Simulation summary

With r2SCAN, we obtain for Li2Ba (space group P6/mmm, no. 191) (on the lattice of BaAu2) an electronic DOS in a window of about ±0.2 eV centered on the Fermi energy of 0.679 states/eV per atom and an average Fermi velocity of 4.236 10⁵ m/s.
With BLYP, we obtain for tetrataenite (NiFe) an electronic DOS in a window of about ±0.2 eV centered on the Fermi energy of 0.605 states/eV per atom, an average Fermi velocity of 4.729 10⁵ m/s, a spin polarization P close to the Fermi level of -39.07 % and a highest spin magnetic moment among all atomic sites of 2.583 μ_B. As measured, Fe0.5Ni0.5 (alloy, Fm-3m) has an ordered moment of 2.54 μB (single crystal, for Fe, 300 K, disordered, neutron scattering).
Calculations on GaAgPtIn (space group F-43m, no. 216) with PBEsol (remark: doubtful) yield an electronic DOS in a window of about ±0.2 eV centered on the Fermi energy of 0.278 states/eV per atom.
Calculations on Cu3MgO4 (space group P-43m, no. 215) with PBEsol yield an electronic DOS in a window of about ±0.2 eV centered on the Fermi energy of 0.918 states/eV per atom, a spin polarization P close to the Fermi level of -25.63 % and a highest spin magnetic moment among all atomic sites of 0.465 μ_B.
With rSCAN, we obtain for L12 LuPt3 (space group Pm-3m) an electronic DOS in a window of about ±0.2 eV centered on the Fermi energy of 0.650 states/eV per atom and an average Fermi velocity of 4.173 10⁵ m/s.
With PBE, we obtain for NbHfO4 (space group R-3m, no. 166) an electronic DOS in a window of about ±0.2 eV centered on the Fermi energy of 1.009 states/eV per atom.
Calculations on GeSc2Se2Te2 (space group R-3m, no. 166) with PBEsol yield an electronic DOS in a window of about ±0.2 eV centered on the Fermi energy of 0.824 states/eV per atom.
With PBEsol, we obtain for KGeAsBr2 (space group P-6m2) (at 1.5 GPa) an electronic DOS in a window of about ±0.2 eV centered on the Fermi energy of 1.196 states/eV per atom.
With PBEsol, we obtain for Ru2WHf (space group Pmmm, no. 47) an electronic DOS in a window of about ±0.2 eV centered on the Fermi energy of 0.990 states/eV per atom and an average Fermi velocity of 3.849 10⁵ m/s.
Calculations on L12 Ni3Ge with WC yield an electronic DOS in a window of about ±0.2 eV centered on the Fermi energy of 0.586 states/eV per atom and an average Fermi velocity of 1.458 10⁵ m/s.
With PBE, we obtain for ScHf (space group Cmmm, no. 65) an electronic DOS in a window of about ±0.2 eV centered on the Fermi energy of 2.015 states/eV per atom.
With rev-vdW-DF2, we obtain for MoAl (space group Cmmm, no. 65) an electronic DOS in a window of about ±0.2 eV centered on the Fermi energy of 0.456 states/eV per atom.
Calculations on famatinite-type Cu3AsSe4 with r2SCAN yield an electronic DOS in a window of about ±0.2 eV centered on the Fermi energy of 0.342 states/eV per atom.
Calculations on ordered IrGe0.5Si0.5 (space group Pmn21, no. 31) with PBEsol yield an electronic DOS in a window of about ±0.2 eV centered on the Fermi energy of 0.512 states/eV per atom.
Calculations on a nanosheet of MoTiSe2Te2 with PBEsol yield an electronic DOS in a window of about ±0.2 eV centered on the Fermi energy of 0.562 states/eV per atom.
Calculations on Ru2CeSi2 (space group I4/mmm, no. 139) (-0.5% biaxial strain in the (001) plane) with PBE (remark: doubtful) yield an electronic DOS in a window of about ±0.2 eV centered on the Fermi energy of 1.059 states/eV per atom.
With LDA, we obtain for ScGe2InTe5 (space group P3m1, no. 156) (remark: doubtful) an electronic DOS in a window of about ±0.2 eV centered on the Fermi energy of 0.149 states/eV per atom.
Calculations on NbScSe4 (space group P-6m2, no. 187) with PBE+D3(BJ) yield an electronic DOS in a window of about ±0.2 eV centered on the Fermi energy of 1.041 states/eV per atom, a single-crystal elastic constant C11 of 67.71 GPa, a single-crystal elastic constant C12 of 77.75 GPa, a single-crystal elastic constant C13 of 21.88 GPa, a single-crystal elastic constant C33 of 48.64 GPa and a single-crystal elastic constant C44 of 4.78 GPa.
With PW91, we obtain for Au3Mn (space group Cmmm, no. 65) (remark: not the ground state) an electronic DOS in a window of about ±0.2 eV centered on the Fermi energy of 0.435 states/eV per atom, an average Fermi velocity of 5.871 10⁵ m/s, a spin polarization P close to the Fermi level of -29.18 % and a highest spin magnetic moment among all atomic sites of 3.905 μ_B.
Calculations on HfVAsP (space group Imm2) with r2SCAN yield an electronic DOS in a window of about ±0.2 eV centered on the Fermi energy of 0.333 states/eV per atom, an average Fermi velocity of 2.398 10⁵ m/s, a spin polarization P close to the Fermi level of -10.70 % and a highest spin magnetic moment among all atomic sites of 1.000 μ_B.
With PBEsol, we obtain for PdPt5Ge3 (space group Amm2) (at 12 GPa) an electronic DOS in a window of about ±0.2 eV centered on the Fermi energy of 0.213 states/eV per atom.
With RPBE, we obtain for Sn2Cu3Ni3 (space group Pmm2, no. 25) (+2.4% uniaxial strain along [001]) an electronic DOS in a window of about ±0.2 eV centered on the Fermi energy of 0.580 states/eV per atom.
Calculations on L12 Pt3V with PBE yield an electronic DOS in a window of about ±0.2 eV centered on the Fermi energy of 1.063 states/eV per atom, an average Fermi velocity of 2.666 10⁵ m/s, a spin polarization P close to the Fermi level of 72.44 % and a highest spin magnetic moment among all atomic sites of 1.410 μ_B. As measured, Pt3V (phase not stated) has an ordered moment of 1 μB (for V, 1.7 K, atomically ordered).
With r2SCAN+rVV10, we obtain for Sn2SiC (space group Cm) (on the lattice of Ge2SiC) (remark: doubtful) an electronic DOS in a window of about ±0.2 eV centered on the Fermi energy of 0.290 states/eV per atom.
With PBE, we obtain for ordered Ba0.5Sr0.5Pd2As2 (space group C2/m, no. 12) an electronic DOS in a window of about ±0.2 eV centered on the Fermi energy of 0.452 states/eV per atom.
With PBE+rVV10L, we obtain for ordered Ta0.5Nb0.5N (space group P-6m2, no. 187) (+5.4% shear strain between [1-100] and [0001]) an electronic DOS in a window of about ±0.2 eV centered on the Fermi energy of 0.204 states/eV per atom, an average Fermi velocity of 4.303 10⁵ m/s, a total energy per atom referenced to zero strain of 19.82 meV/atom and a shearing stress of 10.95 GPa.
Calculations on Ti2NaCAs (space group P4mm, no. 99) (-3.6% uniaxial strain along [100]) with PBEsol (remark: doubtful) yield an electronic DOS in a window of about ±0.2 eV centered on the Fermi energy of 0.509 states/eV per atom.
Calculations on Al5CoMoTi (space group P4/mmm, no. 123) (+0.5% uniaxial strain along [100]) with r2SCAN yield an electronic DOS in a window of about ±0.2 eV centered on the Fermi energy of 0.617 states/eV per atom.
Calculations on Th2SbPTe2 (space group P-4m2) (on the lattice of Th2AsPTe2) with r2SCAN yield an electronic DOS in a window of about ±0.2 eV centered on the Fermi energy of 0.292 states/eV per atom.
With PBE, we obtain for MnAlSr2O5F (space group Pmmm, no. 47) (remark: not the ground state; doubtful) an electronic DOS in a window of about ±0.2 eV centered on the Fermi energy of 0.076 states/eV per atom and a spin polarization P close to the Fermi level of 71.96 %.
Calculations on TiHfN (space group Cmmm, no. 65) with PW91 yield an electronic DOS in a window of about ±0.2 eV centered on the Fermi energy of 0.467 states/eV per atom.
Calculations on hexagonal vanadium disilicide with optB86b-vdW yield an electronic DOS in a window of about ±0.2 eV centered on the Fermi energy of 0.579 states/eV per atom.